With HSE06+D3(BJ), we obtain for ordered In0.75Ga0.25Te0.5S0.5 in #8 a heat of formation of -0.5 eV/atom.
Calculations on Zr2TiNbN4 in I4/mmm with rev-vdW-DF2 (remark: doubtful: it includes the strain energy of another functional's geometry) yield a heat of formation of -1.8 eV/atom.
Calculations on ZnK3F6 in #2 with DFT-HSE06 yield a heat of formation of -2.4 eV/atom.
Calculations on AuKC2 in #123 with DFT-HSE06 yield a heat of formation of 0.1 eV/atom.
Calculations on BaAuPb3 in I4mm with PET-OMat-S (machine-learned potential) (remark: doubtful: it relaxed to a cell whose proportions differ from the given one's by over 8%) yield a heat of formation of -0.4 eV/atom.
With DFT-HSE06, we obtain for Al4Ni in #166 (remark: doubtful: it includes the strain energy of another functional's geometry) a heat of formation of -0.2 eV/atom.
With DFT (LDA), we obtain for CsGeSbI6 in #149 (remark: doubtful: it relaxed to a cell whose proportions differ from the given one's by over 8%) a heat of formation of -0.9 eV/atom.
With PET-OMAD-S (machine-learned potential), we obtain for ordered Hg0.25Cd0.75S0.75Se0.25 in #160 a heat of formation of -0.5 eV/atom.